Simulation summary

gas-phase reaction SnHBr3 → SnBr3 + H; a collision-limit estimate on CCSD(T)//PBE0-D3(BJ) (remark: not checked against measurements); log10 of an upper bound on the high-pressure rate constant in s⁻¹ (200 °C): -14.6; log10 of an upper bound on the high-pressure rate constant in s⁻¹ (300 °C): -9.2; log10 of an upper bound on the high-pressure rate constant in s⁻¹ (400 °C): -5.3
MeOH adsorbed on fluorinated rutile SnO2(110), with 4.7 terminal F and 4.7 bridging F per nm², adsorbed without dissociation, 0.78/nm²; rev-vdW-DF2//r2SCAN+rVV10 (remark: not checked against measurements; depends on the slab's thickness); adsorption energy (negative if bound): -0.68 eV
an N dangling bond (backed by two Si) with added H near the interface of nitrided SiO2 on Si(110), 0.2 Å into the Si from interface 2; r²SCAN (remark: one site in one model; shallow levels aren't counted; a lower structure may be missing); stable charge across the gap of Si: 0.00 e
polar o-phase (Pca21) HfO2 (111) film with 5 layers of metal ions and vacuum on both sides, polar axis along c, 6 H2O adsorbed on each surface per 45 Å² cell; r2SCAN+rVV10 (remark: not checked against measurements); mean bond length of OH bound to 2 cations (at the polarization's negative face): 2.13 Å; mean Bader charge of OH bound to 2 cations (at the polarization's negative face): -0.68 e; mean Bader charge of H2O bound to no cations (at the polarization's negative face): 0.00 e; mean bond length of H2O bound to 1 cation (at the polarization's negative face): 2.21 Å; mean Bader charge of H2O bound to 1 cation (at the polarization's negative face): 0.01 e
the gas-phase dissociation Si(OH)4⁺ → Si(OH)3 + OH⁺; ωB97M-V//ωB97X-D3(BJ) (remark: not checked against measurements); dissociation energy at 0 K: 7.94 eV
amorphous Ta2O5 with 4.7 OH per nm², reaction O-H* + Hf(OtBu)4 → O-Hf(OtBu)3* + tBuOH (Hf(OtBu)4 = tetrakis(tert-butoxo)hafnium), 1.27 nm² cell, gas at 10 Pa; transition-state theory on HSE06-D3(BJ)//r2SCAN+rVV10 (remark: r2SCAN+rVV10 missed its lab check on sticking probabilities; a higher saddle may lie on the way; a lower path may exist; crowded by its periodic images; one patch of a glass that a learned potential made; the slab has a lower form); log10 of the net rate per site in s⁻¹, ignoring competing reactions (150 °C): 4.1; log10 of the net rate per site in s⁻¹, ignoring competing reactions (250 °C): 4.0; log10 of the net rate per site in s⁻¹, ignoring competing reactions (350 °C): 4.0; log10 of the net rate per site in s⁻¹, ignoring competing reactions (450 °C): 4.0
isolated Co adatom on Pt(111); RPBE (remark: the same calculation in r2SCAN+rVV10 missed its lab check on barriers); hopping diffusion barrier in the easiest direction: 0.186 eV
SiIOH(ads) → OH(ads) + SiI(ads) on Mo3Si(110) with Si termination; RPBE//rev-vdW-DF2 (remark: not checked against measurements); reaction energy (each species adsorbed separately): 0.09 eV
amorphous In-Zn mixed oxide with a molar In-to-Zn ratio of 5:1, metal with a share of the trapped electrons at interstitial H (charge -1; with two electrons trapped on metals); HSE06 on r2SCAN geometries (remark: such values missed their lab check, which had only other elements; a learned potential made the glass; most sites may ionize in a larger cell; most sites include a lasting rearrangement of the glass; most sites are probably less stable than at charge +1); size of the quadrupole coupling C_Q of ¹¹⁵In (mean over 13 sites where that is In): 269 MHz; size of the quadrupole coupling C_Q of ¹¹⁵In (lowest of 13 sites where that is In): 125 MHz; size of the quadrupole coupling C_Q of ¹¹⁵In (highest of 13 sites where that is In): 433 MHz; scatter (1σ) of the size of the quadrupole coupling C_Q of ¹¹⁵In (over 13 sites where that is In): 89 MHz; size of the quadrupole coupling C_Q of ¹¹⁵In (mean over the 4 sites where it's bonded to 3 O): 336 MHz; size of the quadrupole coupling C_Q of ¹¹⁵In (mean over the 3 sites where it's bonded to 4 O): 219 MHz
cluster of 5 Rh atoms on a MoS2 monolayer, most stable isomer lying flat on the surface; r2SCAN+rVV10; shortest Rh-Rh distance within the cluster: 2.93 Å; shortest distance to a surface S atom: 2.14 Å; net Bader charge on the cluster: 0.68 e; net Hirshfeld spin moment on the cluster: 0.7 μB; adhesion energy against the free cluster frozen in this shape (positive if bound): 10.21 eV
CH3CH(CH2)NC(CH3)NCH(CH3)CH3 loss from surface-bound Co(CH3CH(CH2)NC(CH3)NCH(CH3)CH3), with both fragments remaining adsorbed, on Co/Si-terminated CoSi(100); r2SCAN+rVV10//rev-vdW-DF2 (remark: this method puts whole depositions too far uphill; the energy of spin polarization is rev-vdW-DF2's; the slab's lower magnetic state isn't used); reaction energy (each species adsorbed separately): 0.57 eV
bare TiC(100), reaction MoCl5 → MoCl4* + Cl*, 1.21 nm² cell, gas at 10 Pa; transition-state theory on rev-vdW-DF2//r2SCAN+rVV10 (remark: this method missed its lab check on sticking probabilities; the product can fall back, so it assumes a further step that takes 1 s); log10 of the net rate per site in s⁻¹, ignoring competing reactions (150 °C): 1.0; log10 of the net rate per site in s⁻¹, ignoring competing reactions (250 °C): 2.5; log10 of the net rate per site in s⁻¹, ignoring competing reactions (350 °C): 2.2; log10 of the net rate per site in s⁻¹, ignoring competing reactions (450 °C): 1.9
La4C2Br5 (space group Immm), r2SCAN structure, axes a < b < c; GGA-PBEsol (remark: without dispersion, so weakly bound layers or chains may lie too far apart); product ρλ of resistivity and mean free path (constant mean free path, along a): 27.7 ×10⁻¹⁶ Ω m²; product ρλ of resistivity and mean free path (constant mean free path, along b): 241 ×10⁻¹⁶ Ω m²; product ρλ of resistivity and mean free path (constant mean free path, along c): 2110 ×10⁻¹⁶ Ω m²; product ρλ of resistivity and mean free path (constant mean free path, from the conductivity's mean over directions): 73.7 ×10⁻¹⁶ Ω m²
a free-standing (001) film of 6 cation layers cut from monoclinic (P21/c) Hf0.5Zr0.5O2, Hf and Zr in alternate planes, bare; r2SCAN+rVV10 (remark: not checked against measurements); mean cation Bader charge in cation layer 1 (counted from the face with the higher vacuum level): 2.60 e; mean cation Bader charge in cation layer 2 (counted from the face with the higher vacuum level): 2.66 e; mean cation Bader charge in cation layer 3 (counted from the face with the higher vacuum level): 2.66 e; mean cation Bader charge in cation layer 4 (counted from the face with the higher vacuum level): 2.66 e; mean cation Bader charge in cation layer 5 (counted from the face with the higher vacuum level): 2.66 e; mean cation Bader charge in cation layer 6 (counted from the face with the higher vacuum level): 2.59 e
the aqueous reaction HF + GeH(OH)(GeH3)2 → GeH4 + GeHF(OH)(GeH3), undissociated molecules at 1 mol/L in pure water, no explicit solvent; r2SCAN-D4/SMD//B3LYP-D4 (remark: checked against only a few measurements; the continuum hydrates HF too weakly); Gibbs energy of reaction at 25 °C: -49.3 kJ/mol
amorphous SiO2 with 4.1 OH per nm², reaction OH* + ethanedithiol → C2H5S2* + H2O (ethanedithiol = 1,2-ethanedithiol), 1.45 nm² cell, gas at 10 Pa; transition-state theory on ωB97M-V//r2SCAN+rVV10 (remark: r2SCAN+rVV10 missed its lab check on sticking probabilities; one patch of a glass that a learned potential made; the slab has a lower form); Arrhenius activation energy of the reaction from the adsorbed state (250 °C): 1.80 eV; log10 of the rate constant of the reaction from the adsorbed state in s⁻¹ (250 °C): -7.0; log10 of the reverse rate constant in s⁻¹ (250 °C): 0.9; log10 of the reaction probability per collision (250 °C): -16.1